According to r²SCAN on r²SCAN+rVV10 geometries, one HF molecule in amorphous GeSe2 (at one cell's bottleneck, in a ring of 13 Ge and 13 Se atoms, centred 2.9 Å from the nearest atom of the undisturbed glass, closest contact H to Se 2.40 Å) (remark: not checked against measurements; a learned potential made the glass) has a permeation barrier (highest point on the lowest-barrier path through the glass, relative to the free gas) of -0.07 eV and a percolation barrier for diffusion through the glass, measured from the deepest site of 0.40 eV.